Calculated properties

| Formula | Symmetry | System | Method | Remark | Result |
|---|---|---|---|---|---|
| Fe2Co3Ni3 | #115 | - | MACE-MPA-0 (machine-learned potential) | without LO-TO splitting | highest zone-center phonon 248 cm⁻¹ |
| L12 Ni3Pd | - | spin polarisation off | GGA-PBEsol | doubtful: the average over energy may be far from the value at the Fermi level itself, and can even change the other way | density of states within about 0.2 eV of the Fermi level 2.797 states/eV per atom |